Simulation summary

With RPBE, we obtain for isolated Co_ad on Pt(111) with a 1/4 ML S adlayer (remark: the same calculation in r2SCAN+rVV10 missed its lab check on metal adatoms; the added element's arrangement is assumed) an adsorption energy from the free atom (negative if bound) of -2.792 eV.
With HSE06 hybrid DFT, we obtain for Ga replacing Al next to C replacing O in α-Al2O3 in R-3c, rhombohedral (charge -1, spin 1/2, about C1 symmetry, nucleus: Al with 5 O at 1.85 to 2.10 Å and 1 C at 1.98 Å, 1.98 Å from the atom with the most spin) a quadrupole coupling eQVzz/h of ²⁷Al of -11.1 MHz, a field-gradient asymmetry η of 0.05, a net spin on the atom (in its Voronoi cell) of 0.027 electrons, a net s spin on the atom (in its PAW sphere) of 0.005 electrons, a net p spin on the atom (in its PAW sphere) of 0.008 electrons and a net d spin on the atom (in its PAW sphere) of 0.006 electrons.
With DFT (PBEsol), we obtain for a random distribution of Nb on the Ti sublattice of TiSi2 in Fddd, orthorhombic (c = 2.9/100 per lattice site, or 9% relative to Ti sites only) a typical distance from Nb to the nearest Nb of 4.49 Å, a typical distance from Nb to the nearest Ti of 3.18 Å, a typical distance from Nb to the nearest Si of 2.57 Å, a typical distance from Ti to the nearest Ti of 3.18 Å, a typical distance from Ti to the nearest Si of 2.53 Å and a typical distance from Si to the nearest Si of 2.51 Å.
With DFT (PBEsol), we obtain for a perovskite BaTiO3/CaTiO3 (001) superlattice (1 and 1 cation planes in turn, stress-free, space group Pmm2, pseudocubic axes a ≤ b) (remark: not checked against measurements; its symmetry isn't settled) a lattice constant a of 3.878 Å, a lattice constant b of 4.049 Å, a lattice constant c of 3.874 Å, a volume per formula unit of 60.84 Å³ and a mean bond angle at the anions that join octahedra of 169.9 degrees.
Calculations on RP-phase Sr4Hf3O10 ((001) film coherently strained by +2% in plane, P21/c, undistorted RP cell frame with a ≤ b) with DFT-LDA (remark: the same calculation in r2SCAN+rVV10 missed its lab check; the Ruddlesden-Popper cell can't hold tilts that may lower it; r2SCAN+rVV10 missed a lab check of how strain shifts anatase's soft mode) yield a soft-mode frequency along a of 109 cm-1, a soft-mode frequency along b of 109 cm-1, a soft-mode frequency along c of 144 cm-1, a soft-mode share of the ionic permittivity along a of 0.31, a soft-mode share of the ionic permittivity along b of 0.31 and a soft-mode share of the ionic permittivity along c of 0.13.
Calculations on the reaction N2H4* → NH2NH* + H* on Ir(211) precovered with 1.6 (MeCp) per nm² (1.82 nm² cell) with RPBE//rev-vdW-DF2 (remark: the clean surface's cell may differ in width) yield an energy of the transition state less that on the clean surface, both relative to the gas of 0.38 eV.
With harmonic transition-state theory on optB88-vdW//rev-vdW-DF2, we obtain for the reaction Rh(acac)(CO)2* + O* → Rh(CO)2* + CH3C(O)2CHC(CH3)O* on Rh(111) (acac: acetylacetonate) (remark: the same calculation in rev-vdW-DF2 missed its lab check on barriers; a ligand is bound by another atom than usual; the saddle is only one stage's, and another may be higher; DFT didn't follow the whole path) a log10 of the backward rate constant in s⁻¹ (300 °C, per site at unit coverages) of 9.8.
With PBEsol on HSE06 geometries, we obtain for Ca on Ga's site next to Ti on Ga's site in β-Ga2O3 in C2/m (charge +1, spin 1/2, on the Ga site with 6 O at a mean 2.00 Å and the Ga site with 6 O at a mean 2.00 Å, about C1 symmetry, nucleus: Ti with 6 O at 1.81 to 2.11 Å, part of the defect, 5.12 Å from the atom with the most spin) (remark: not checked against measurements) a quadrupole coupling eQVzz/h of ⁴⁷Ti of 13.1 MHz.